Computed values

According to HSE06 hybrid DFT, Ag$_2$Zn$_2$AlGaSe$_6$ [No. 1] ([010] axis strained uniaxially by -3%) has a theoretical bandgap of 1.30 eV.
According to HSEsol+SOC, Na3ClBr2 [P-3m1] has a lowest Γ-point phonon frequency excluding acoustic modes (imaginary reported as negative) of 62.66 cm-1.
At the GLLB-SC level, Mg$_2$ZnBN$_3$ [No. 194] (-2.25% equibiaxial strain in (0001), other strain components zero) shows a direction-averaged hole mass m$_h$ (harmonic mean) of 0.449 mₑ.
At the HISS level, RaCrS2 [P4/nmm] (+1.5% biaxial strain in the (001) plane) shows a largest local spin magnetic moment μ$_{spin}$ of 3.492 μB.